{"formula": "SnRhTcHf", "sg": "F-43m", "xc": "r2SCAN meta-GGA", "Hf 5d projected DOS at the Fermi level (states/eV per Hf atom)": 0.025, "Tc 4d projected DOS at the Fermi level (states/eV per Tc atom)": 0.041, "Rh 4d projected DOS at the Fermi level (states/eV per Rh atom)": 0.058, "Sn 5s projected DOS at the Fermi level (states/eV per Sn atom)": 0.00, "Sn 5p projected DOS at the Fermi level (states/eV per Sn atom)": 0.009}
{"formula": "Rh2BaSi2", "sg": "I4/mmm", "xc": "r2SCAN meta-GGA", "Ba 5d projected DOS at the Fermi level (states/eV per Ba atom)": 0.21, "Rh 4d projected DOS at the Fermi level (states/eV per Rh atom)": 0.18, "Si 3p projected DOS at the Fermi level (states/eV per Si atom)": 0.21}
{"formula": "SnGa2Ag5", "sg": "Immm", "xc": "r2SCAN meta-GGA", "Ag 4d projected DOS at the Fermi level (states/eV per Ag atom)": 0.053, "Ga 4s projected DOS at the Fermi level (states/eV per Ga atom)": 0.10, "Ga 4p projected DOS at the Fermi level (states/eV per Ga atom)": 0.46, "Sn 5s projected DOS at the Fermi level (states/eV per Sn atom)": 0.14, "Sn 5p projected DOS at the Fermi level (states/eV per Sn atom)": 0.34}
{"formula": "YbSiO3", "sg": "Pm-3m", "xc": "r2SCAN meta-GGA", "Yb 5d projected DOS at the Fermi level (states/eV per Yb atom)": 0.002, "Yb 4f projected DOS at the Fermi level (states/eV per Yb atom)": 1.05, "Si 3p projected DOS at the Fermi level (states/eV per Si atom)": 0.00, "O 2p projected DOS at the Fermi level (states/eV per O atom)": 0.004}
{"formula": "Sc5As2Se2", "sg": "Cmce", "xc": "r2SCAN meta-GGA", "Sc 3d projected DOS at the Fermi level (states/eV per Sc atom)": 0.92, "As 4s projected DOS at the Fermi level (states/eV per As atom)": 0.008, "As 4p projected DOS at the Fermi level (states/eV per As atom)": 0.070, "Se 4p projected DOS at the Fermi level (states/eV per Se atom)": 0.037}
{"formula": "AuGe2S2", "sg": "C2/m", "xc": "r2SCAN+rVV10", "Au 5d projected DOS at the Fermi level (states/eV per Au atom)": 0.16, "Ge 4s projected DOS at the Fermi level (states/eV per Ge atom)": 0.12, "Ge 4p projected DOS at the Fermi level (states/eV per Ge atom)": 0.22, "S 3p projected DOS at the Fermi level (states/eV per S atom)": 0.21}
{"formula": "InSc3P", "sg": "Pm-3m", "xc": "r2SCAN meta-GGA", "Sc 3d projected DOS at the Fermi level (states/eV per Sc atom)": 0.66, "In 5s projected DOS at the Fermi level (states/eV per In atom)": 0.00, "In 5p projected DOS at the Fermi level (states/eV per In atom)": 0.006, "P 3p projected DOS at the Fermi level (states/eV per P atom)": 0.038}
{"formula": "AlGa2Y", "sg": "P4/mmm", "xc": "r2SCAN meta-GGA", "Y 4d projected DOS at the Fermi level (states/eV per Y atom)": 0.46, "Ga 4s projected DOS at the Fermi level (states/eV per Ga atom)": 0.12, "Ga 4p projected DOS at the Fermi level (states/eV per Ga atom)": 0.25, "Al 3p projected DOS at the Fermi level (states/eV per Al atom)": 0.26}